Within r²SCAN, a Zn atom (bonded to 4 O; 3.67 Å from the defect) at an O vacancy holding one H (charge +1; as H on metal; the missing O was bonded to 1 In and 3 Zn; nearest metals Zn at 1.7 Å, Zn at 2.0 Å, Zn at 2.3 Å, In at 2.8 Å and In at 3.1 Å) in amorphous ternary oxide containing indium and zinc in a mole ratio of 1 to 2 (remark: such values missed their lab check; a learned potential made the glass; includes a lasting rearrangement of the glass) is found to have a ⁶⁷Zn quadrupole coupling C_Q (eQV_zz/h) of -13.5 MHz and an asymmetry ηQ of the quadrupole coupling tensor of 0.52.

A Zn atom (bonded to 4 O; 3.24 Å from the defect) at interstitial H (charge -1; as a hydroxyl; nearest metals Ga at 2.3 Å, Zn at 2.6 Å, Ga at 2.6 Å, In at 2.8 Å and In at 2.8 Å) in amorphous 2:1:3 indium-gallium-zinc oxide was studied in HSE06 on r2SCAN geometries (remark: such values missed their lab check; a learned potential made the glass; metals trap two of the electrons, and in HSE06 such forms are almost never as stable as charge +1; includes a lasting rearrangement of the glass; the sign means little, as η is near 1), where its ⁶⁷Zn quadrupole coupling C_Q (eQV_zz/h) equals 19.3 MHz.